crystal  symmetry  theory  average volume per atom [Å³ per atom]
ordered InTe0.25S0.75  Fmm2  HISS  27.9